Formula & System & Functional & Remark & Result \\
\hline
otherwise clean Si0.5Ge0.5(001)-(2×1) coherently strained to Si (−2.0% strain) & reaction SiH2Cl* → SiHCl* + H* (decomposition of an adsorbed fragment; the group's H moves to a surface Si atom that is two bonds from its site, and its Si atom bonds to a surface Ge atom that is two bonds from its site) at the two atoms of one dimer (Si-SiH2Cl and Si-Cl), periodic surface cell, 2.36 nm² & RPBE//r²SCAN+rVV10 & not checked against measurements; one random arrangement of the alloy & reaction energy to the product, at the best site found -0.46 eV \\
amorphous SiOCN with 11% H (modelled as Si40O40N18C10H14) & reaction Si-O + HF → Si-F + H-O of one molecule with one Si-O bond, at one 1.66 Å bond picked as typical, with the attacked Si bonded to 2 O, 1 N and 1 C, and the leaving O to 2 Si at an angle of 120° to the bond & PBE0-D3(BJ) on r²SCAN+rVV10 geometries & the same calculation in r2SCAN+rVV10 missed its lab check on reaction energies; the glass is a bond-switching model; the attacked bond doesn't fully break & E(product) − E(empty glass) − E(free molecule) 0.49 eV \\
otherwise clean Si(001)-2×1, strained by +1.5% in its plane & reaction SiH2* → SiH* + H* (decomposition of an adsorbed fragment; the group's H moves to a surface Si atom that is bonded to its site) bridging neighbouring atoms of two dimers in one row (Si and Si), 2.44 nm² cell & HSE06-D3(BJ)//r²SCAN+rVV10 & not checked against measurements; a bare dimer is flat rather than buckled in some state; on this stretched face a flat dimer may be lower & reaction energy to the product, at the best site found -0.38 eV \\
bare (100) face of TiN & reaction [CH3O]* + Ru(PhEt)(Et-chd) → [CH3O]Ru(PhEt)* + Et-chd (Ru(PhEt)(Et-chd) = (1-ethyl-1,4-cyclohexadiene)(ethylbenzene)ruthenium) at a full inhibitor layer of trimethoxy(propyl)silane (bound by Si(nPr)(OMe)3 → SiC5H13O2* + CH3O*; 1.7 per nm²), simulation cell cross-section 1.78 nm² & rev-vdW-DF2//r²SCAN+rVV10 & not checked against measurements; a spectator ligand has slipped on or left its metal & reaction energy from the separated reactants to the adsorbed products 0.20 eV \\
a-SiO2 slab with 4.1 surface OH per nm² & reaction O-H* + RuO4 → O-RuO3(OH)* at a full inhibitor layer of butyl(dimethylamino)dimethylsilane (bound by SiMe2(nBu)(NMe2) + H* → SiC6H15* + C2H7N; 2.1 per nm²), less one molecule per cell,, simulation cell cross-section 1.45 nm² & HSE06-D3(BJ)//r²SCAN+rVV10 & not checked against measurements; its electronic state is in doubt; one patch of a glass that a learned potential made; the slab has a lower form & reaction energy from the separated reactants to the adsorbed products 0.96 eV \\
bare Mo(110) surface & reaction SiH2Cl* → SiH2* + Cl* (further dissociation; following SiH2Cl2 → SiH2Cl* + Cl*; the grafted Si is bonded to three Mo of the surface), periodic surface cell, 1.12 nm² & rev-vdW-DF2//r²SCAN+rVV10 & not checked against measurements & reaction energy -0.51 eV; reaction energy to the product, at the best site found -0.89 eV \\
bare W(110) surface & reaction Hf(MeCp)2Me(OMe) → Hf(MeCp)2(OMe)* + Me* (Hf(MeCp)2Me(OMe) = methoxo(methyl)bis(methylcyclopentadienyl)hafnium) at a full inhibitor layer of trimethoxy(propyl)silane (bound by Si(nPr)(OMe)3 → SiC5H13O2* + CH2O* + ½ H2; 2.0 per nm²), less one molecule per cell,, simulation cell cross-section 1.48 nm² & r²SCAN+rVV10 & not checked against measurements; other bonds change too; the reference layer relaxed to a lower form & reaction energy from the separated reactants to the adsorbed products -1.65 eV \\
the reaction Al(N(CH3)2)2(EtCp)* → Al(N(CH3)2)2* + (EtCp)* on Al/Ir-terminated IrAl(110) & - & RPBE//rev-vdW-DF2 & this method puts whole depositions too far uphill & reaction energy with each species adsorbed separately -0.85 eV \\
scission of IrI3* into IrI2* and I* on the (011) face of IrSi terminated by Si (axes b < a < c) & - & optB88-vdW//rev-vdW-DF2 & this method puts whole depositions too far uphill & reaction energy with each species adsorbed separately -0.51 eV \\
adsorbate-free β-Si3N4(0001) & etch step CHF3(g) → CHF (on 1 N) + 2 F (each on 1 Si), with the surface's Si-N parted (CHF3 breaking its C-F bond), supercell cross-section 1.50 nm² & r²SCAN+rVV10 & not checked against measurements; the surface is metastable, as it has a lower form & energy of reaction (infinitely separated reactants to product) -5.60 eV \\
amorphous Si30B8O72 (borosilicate glass, 4 B : 15 Si) & reaction B-O + H2O → B-OH + H-O of one molecule with one B-O bond, single site chosen for a low-energy product: bond length 1.37 Å, B under attack with 3 O neighbors, departing O with 2 B neighbors and a bond angle of 130° & r²SCAN+rVV10 & this method missed its lab check on reaction energies; the glass is a bond-switching model & E(product) − E(empty glass) − E(free molecule) -0.87 eV \\
CCO(a) → CO(a) + C(a) on the ruthenium (10-11) surface & - & optB88-vdW//rev-vdW-DF2 & not checked against measurements & reaction energy with each species adsorbed separately -0.84 eV \\